The reaction O-H* + Mo(PhEt)2 → O-Mo(PhEt)(PhEt·H)* (Mo(PhEt)2 = bis(ethylbenzene)molybdenum) on amorphous HfO$_2$ surface with an OH density of 6.7 nm⁻² (1.19 nm² cell) was studied in ωB97M-V//r2SCAN+rVV10 (remark: not checked against measurements; one patch of a glass that a learned potential made), where its reaction energy (from the separated reactants to the adsorbed products) equals -1.01 eV.
The reaction Co(CO)3(NO) → Co(CO)2(NO)* + CO* on pristine TiN(100) (1.16 nm² cell) was studied in rev-vdW-DF2//r2SCAN+rVV10 (remark: r2SCAN+rVV10 missed its lab check on barriers; from a constrained structure, not a true saddle; its electronic state is in doubt), where its transition-state energy (relative to the separated reactants) equals -1.14 eV.
Within optB88-vdW//r2SCAN+rVV10, the reaction [C8H18O3P]* + Mo(CO)6 → [C8H18O3P]Mo(CO)5* + CO at a full inhibitor layer of octylphosphonic acid (bound by OctPO3H2 → OctPO3H2*; 4.5 per nm²), less one molecule per cell, on amorphous Al2O3 with 7.2 OH per nm² (1.11 nm² cell) (remark: not checked against measurements; one patch of a glass that a learned potential made; the reference layer relaxed to a lower form; the slab has a lower form) is found to have a transition-state energy (relative to the separated reactants) of 0.94 eV, an activation barrier (from the adsorbed state) of 1.77 eV, a reaction energy (from the separated reactants to the adsorbed products) of 0.87 eV and a reaction energy (from the separated reactants to the separated products) of 0.19 eV.
Within r2SCAN+rVV10, tetrakis(dimethylamido)hafnium adsorbed on a full inhibitor layer of phenol (bound by phenol → C6H5O* + ½ H2; 2.7 per nm²) on clean W(110) (1.48 nm² cell) (remark: not checked against measurements) is found to have a molecular adsorption energy (negative if bound) of -1.03 eV.
The reaction Cl* + Hf(MeCp)2Me(OMe) → Me* + Hf(MeCp)2Cl(OMe) (Hf(MeCp)2Me(OMe) = methoxo(methyl)bis(methylcyclopentadienyl)hafnium) on α-cristobalite SiO$_2$(101) at a coverage of 4.9 Cl nm⁻² (1.63 nm² cell) was studied in r2SCAN+rVV10, where its Bader charge of the reacting Si atom at the transition state equals 3.22 e, its Bader charge of the reacting Cl atom at the transition state equals -0.78 e, its Bader charge of the reacting Hf atom at the transition state equals 2.30 e and its Bader charge of the reacting C atom at the transition state equals -0.63 e.
Within transition-state theory on r2SCAN+rVV10 (no better than guessing on published processes), the initial uptake of (1-ethyl-1,4-cyclohexadiene)(ethylbenzene)ruthenium with no inhibitor on bare Ru(0001) versus amorphous Al2O3 with 7.2 F per nm² (precursor at 10 Pa) (remark: this method missed its lab check on sticking probabilities; first steps on ideal surfaces, not a film's selectivity; one patch of a glass that a learned potential made; the slab has a lower form; this approach missed its lab check on selectivity; uptake on Ru(0001) may be too high; uptake on fluorinated Al2O3 is rough) is found to have a log10 of the uptake rate on Ru(0001) over that on fluorinated Al2O3 (250 °C) of 13.0 and a log10 of the uptake rate on Ru(0001) over that on fluorinated Al2O3 (350 °C) of 11.4.
The reaction Ru(EtCp)2 → Ru(EtCp)* + EtCp* (opening one of the surface's Si-N bonds; Ru(EtCp)2 = bis(ethylcyclopentadienyl)ruthenium) on amorphous Si3N4 with 4.3 F and 4.3 NH per nm² (1.16 nm² cell) was studied in ωB97M-V//r2SCAN+rVV10 (remark: r2SCAN+rVV10 missed its lab check on barriers; crowded by its periodic images; its edge-sharing tetrahedra may be unusually reactive; one patch of a glass that a learned potential made; the slab has a lower form), where its activation barrier (from the adsorbed state) equals 3.15 eV.
Within transition-state theory on rev-vdW-DF2//r2SCAN+rVV10, bis(ethylcyclopentadienyl)ruthenium adsorbed on a full inhibitor layer of (dimethylamino)trimethylsilane (bound by SiMe3(NMe2) → SiC4H12N* + CH3*; 1.1 per nm²) on bare WC(0001) with an outermost W layer (0.88 nm² cell) (remark: not checked against measurements; crowded by its periodic images; with estimated vibrations) is found to have a Arrhenius activation energy of molecular desorption (250 °C) of 0.75 eV, a log10 of the rate constant of molecular desorption in s⁻¹ (150 °C) of 9.3, a log10 of the rate constant of molecular desorption in s⁻¹ (250 °C) of 11.0 and a log10 of the rate constant of molecular desorption in s⁻¹ (350 °C) of 12.2.
The reaction Ru(dmbd)(CO)2* + H2 → Ru(dmbd)(CO)(H2)* + CO on wurtzite CoO(0001) with 5.7 bridging OH per nm² (a model of cobalt's native oxide), carrying the product of Ru(dmbd)(CO)3 → Ru(dmbd)(CO)2* + CO (1.40 nm² cell) was studied in optB88-vdW//r2SCAN+rVV10 (remark: not checked against measurements; other bonds change too; this method nearly closes the oxide's gap), where its reaction energy (from the separated reactants to the adsorbed products) equals 0.50 eV, its reaction energy (from the separated reactants to the separated products) equals 1.42 eV and its desorption energy of the gaseous product equals 0.92 eV.
The reaction O-[C3H9Si]* + MoCl5 → O-MoCl4* + [C3H9Si]Cl at a full inhibitor layer of (dimethylamino)trimethylsilane (bound by SiMe3(NMe2) + H* → SiC3H9* + C2H7N; 3.4 per nm²), less one molecule per cell, on Si(100)-(2×1), with one OH and one H on each dimer, and every OH on the same side of the row (1.18 nm² cell) was studied in rev-vdW-DF2//r2SCAN+rVV10 (remark: not checked against measurements), where its reaction energy (from the separated reactants to the adsorbed products) equals -0.75 eV and its reaction energy (from the separated reactants to the separated products) equals -0.69 eV.
Within rev-vdW-DF2//r2SCAN+rVV10, the reaction Ru(tmm)(CO)3 → C7H5O3Ru* + H* (by C-H scission, on the surface's metal atoms; Ru(tmm)(CO)3 = tricarbonyl(trimethylenemethane)ruthenium) on Mo(110), with half a layer of O in threefold hollows (2×1) (1.12 nm² cell) (remark: r2SCAN+rVV10 missed its lab check on barriers; a lower, reacted state exists; the saddle may be that of another motion) is found to have an activation barrier (from the adsorbed state) of 0.92 eV.
Within transition-state theory on optB88-vdW//r2SCAN+rVV10, the reaction [C3H7O]* + HfCp(NMe2)3 → NMe2* + [C3H7O]Hf(C5H5)(NMe2)2 (HfCp(NMe2)3 = (cyclopentadienyl)tris(dimethylamido)hafnium) at a full inhibitor layer of isopropanol (bound by iPrOH → C3H7O* + ½ H2; 3.4 per nm²), less one molecule per cell, on clean Cu(111) (1.48 nm² cell, gas at 10 Pa) (remark: not checked against measurements; a lower path may exist; with estimated vibrations) is found to have a log10 of the net rate per site in s⁻¹, ignoring competing reactions (150 °C) of -11.3, a log10 of the net rate per site in s⁻¹, ignoring competing reactions (250 °C) of -10.1 and a log10 of the net rate per site in s⁻¹, ignoring competing reactions (350 °C) of -9.4.
H2 adsorbed on amorphous MoO3 with 4.1 OH per nm² (a model of molybdenum's native oxide), carrying the product of O-H* + Ru(acac)3 → O-Ru(acac)2* + Hacac (1.46 nm² cell, gas at 10 Pa) was studied in transition-state theory on optB88-vdW//r2SCAN+rVV10 (remark: not checked against measurements; one patch of a glass that a learned potential made; the precursor's own reaction is doubtful), where its log10 of the equilibrium fractional coverage by the intact molecule, ignoring reactions (250 °C) equals -7.0.
Within transition-state theory on rev-vdW-DF2//r2SCAN+rVV10, (1-ethyl-1,4-cyclohexadiene)(ethylbenzene)ruthenium adsorbed on 4H-SiC(0001), with one H on each top Si atom (0.98 nm² cell, gas at 10 Pa) (remark: not checked against measurements; crowded by its periodic images; on the hexagonally stacked one of this polytype's two terraces) is found to have a log10 of the equilibrium fractional coverage by the intact molecule, ignoring reactions (250 °C) of -7.8.
Within rev-vdW-DF2//r2SCAN+rVV10, the reaction Ru(acac)2(CO)2 → Ru(acac)(CO)2* + acac* (Ru(acac)2(CO)2 = bis(acetylacetonato)dicarbonylruthenium) on hydroxylated m-ZrO$_2$($\bar{1}$11) slab carrying 4.5 bridging OH per nm² (1.33 nm² cell) (remark: r2SCAN+rVV10 missed its lab check on barriers; a higher saddle may lie on the way; crowded by its periodic images; includes a rearrangement of the surface; the adsorbed molecule has a nearly broken bond) is found to have an activation barrier (from the adsorbed state) of 1.35 eV.
The reaction Ru(EtCp)2 → C14H17Ru* + H* (by C-H scission; Ru(EtCp)2 = bis(ethylcyclopentadienyl)ruthenium) at a full inhibitor layer of butanethiol (bound by BuSH → C4H9S* + H*; 2.5 per nm²), less one molecule per cell, on pristine TiC(100) (1.21 nm² cell, gas at 10 Pa) was studied in transition-state theory on r2SCAN+rVV10 (remark: not checked against measurements; an unconfirmed saddle; with estimated vibrations), where its Arrhenius activation energy of the reaction from the adsorbed state (250 °C) equals 2.11 eV, its log10 of the prefactor of the reaction from the adsorbed state in s⁻¹ (250 °C) equals 13.1, its log10 of the rate constant of the reaction from the adsorbed state in s⁻¹ (250 °C) equals -7.2, its log10 of the reverse rate constant in s⁻¹ (250 °C) equals 3.7 and its log10 of the forward rate per site in s⁻¹, ignoring the reverse reaction (250 °C) equals -10.6.